At the ωB97X-D3(BJ) level, gaseous Cu(hfac)(vtms)⁻ (doublet, anion of: (hexafluoroacetylacetonato)(vinyltrimethylsilane)copper) shows a length of the shortest bond between central Cu and ligand O of 1.915 Å, a maximum centre-to-ligand Cu–O distance of 1.921 Å, a center-to-ligand Cu-C separation of 1.990 Å, an O–Cu–O interatomic angle of 103 degrees, a smallest O-Cu-vtms angle of 128 degrees and a largest O-Cu-vtms angle of 129 degrees.

At the r²SCAN-D4//ωB97X-D3(BJ) level, the gas-phase dissociative ionization e⁻ + InMe2(NH3) → InMe2 + NH3⁺ + 2 e⁻ (remark: not checked against measurements) shows a thermodynamic threshold energy at 0 K of 10.46 eV.

According to DFT-r2SCAN, a Ga atom (bonded to 5 O; 3.15 Å from the defect) at an O vacancy (charge +2; the missing O was bonded to 2 Ga and 1 Zn; nearest metals Zn at 1.6 Å, Ga at 2.3 Å, Ga at 2.3 Å, Ga at 2.6 Å and Ga at 3.2 Å) in amorphous InGaZnO4 (remark: not checked against measurements; a learned potential made the glass; without the cell's charged background, about 0.2 eV higher per unit of positive charge; with the core hole its sign may differ) has a Ga 1s binding energy shift in the initial-state approximation, relative to the Ga mean in the pristine film of 0.00 eV and a change in the atom's initial-state Ga 1s binding energy on introducing the defect of -0.12 eV.

According to r²SCAN ΔSCF on r²SCAN+rVV10 geometries, a surface Si atom (bonded to 3 Si, and to C of the adsorbate; 0.6 Å below the adsorbate-free surface's top heavy atom; one of 2 alike) beside intact adsorbed CH2 on H-terminated Si(100)-(2×1) (one H per dimer atom) (coverage = 0.85/nm2) (remark: at best metastable, as a reacted form is lower; a bond of the surface opens) has a Si 2p3/2 core-electron binding energy (CEBE) from the adsorbate-free substrate's vacuum level on a scale anchored to one measured line of 104.04 eV, a ΔBE(Si 2p3/2) vs. the substrate peak of 0.19 eV, a Si 2p3/2 core-level shift excluding final-state screening, relative to the same line of the substrate of 0.06 eV and a final-state contribution to the Si 2p3/2 core-level shift relative to the substrate peak of 0.13 eV.

At the r²SCAN+rVV10 level, polar o-Hf0.5Zr0.5O2 with 6.25% of the cations replaced by Er and 1.56% of the O sites left vacant as compensation ((111) film, +2% biaxial strain, Hf15Zr15Er2O63 SQS cell, single domain, axis 1 = long axis, axis 3 ∥ P (fluorite reference)) (remark: not checked against measurements) shows an elastic constant C44 of 79 GPa, an elastic constant C55 of 59 GPa and an elastic constant C66 of 100 GPa.

According to DFT-r2SCAN, Sb-doped Si3Ge (P-4m2, 6.25% of Ge sites substituted, 7.5×10²⁰ cm⁻³) (neutral dopants arranged periodically in an ordered alloy, fixed undoped r2SCAN cell, without spin-orbit interaction) (remark: not checked against measurements) has an impurity potential seen by electrons 0.21 eV from E_C at a crystal momentum transfer of 0.57 Å⁻¹ (rms matrix element × V_cell) of 3 eV Å³.

According to HSE06 (partly with r²SCAN force constants) + T-matrix and Boltzmann transport, the Mo interstitial (Mo_{i}) in diamond (carbon) (zero net charge) (remark: the same calculation in r2SCAN missed its lab check; from a small supercell, whose images affect the defect strongly) has a number density of defects degrading the 300 K lattice thermal conductivity by 10% of 8.2e+17 cm⁻³ and a number density of defects degrading the 300 K lattice thermal conductivity by 50% of 1.2e+19 cm⁻³.

At the DFT-r2SCAN level, an O atom (bonded to 1 In and 3 Zn; 1.85 Å from the defect) at interstitial H (charge -1; as a hydroxyl; nearest metals Zn at 2.3 Å, Zn at 2.6 Å, Zn at 2.6 Å, Zn at 2.6 Å and Zn at 2.7 Å) in amorphous In-Zn mixed oxide with a molar In-to-Zn ratio of 1:2 (remark: not checked against measurements; a learned potential made the glass; it may ionize in a larger cell; metals trap two of the electrons, and in HSE06 such forms are almost never as stable as charge +1; without the cell's charged background, about 0.2 eV higher per unit of positive charge; with the core hole its sign may differ) shows an O 1s binding energy shift in the initial-state approximation, relative to the O mean in the pristine film of -0.10 eV and a change in the atom's initial-state O 1s binding energy on introducing the defect of 0.17 eV.

At the RPBE on rescaled rev-vdW-DF2 geometries level, Mo_Ni in δ-Ni2Si(100) (Ni-terminated, 0.7 Å below the surface) (axes chosen so that b < a < c) (remark: the same calculation in rev-vdW-DF2 missed its lab check on pure metals; the clean slab may be magnetic) shows an E_sub (Mo from Mo(s), Ni to FM Ni(s)) of 1.85 eV.

According to PBE0-D3(BJ)//ωB97X-D3(BJ), the gas-phase dissociative ionization e⁻ + MoCp(OMe)2 → MoCp(OMe) + OCH3⁺ (rearranged) + 2 e⁻ (remark: not checked against measurements) has a thermodynamic threshold energy at 0 K of 10.41 eV.

According to DFT-PBEsol, polar o-HfO2 with 6.25% of the cations replaced by Ce (lattice-matched to the polar phase's (111) plane under +3% biaxial strain, own minimum-energy orientation, cation disorder from a single Hf30Ce2O64 SQS) (remark: not checked against measurements) has a shortest edge length of the pseudo-cubic unit cell of 5.115 Å, an intermediate pseudocubic lattice parameter of 5.119 Å and a longest pseudocubic lattice parameter of 5.317 Å.

At the PBEsol ΔSCF on r²SCAN+rVV10 geometries level, an I atom (in HHfI2O; bonded to Hf; one of 2 alike) of the adsorbed product of the step O-HfI3* + H2O → O-HfI2(OH)* + HI (earlier: HfI4 binds at O-H and loses I as HI) on hydroxylated α-cristobalite SiO2(101) (single silanols, 4.9 OH/nm²) (coverage = 0.61/nm2) (remark: its lab check passed, but had no case like this; the product may have lower forms) shows an I 3d5/2 core-electron binding energy (CEBE) from the adsorbate-free substrate's vacuum level on a scale anchored to one measured line of 625.37 eV.